Computed values

Formula	Case	Method	Largest Cl-Nb-S angle [degrees]
gaseous NbCl5(SMe2)	name: pentachloro(dimethyl sulfide)niobium	ωB97X-D3(BJ)	178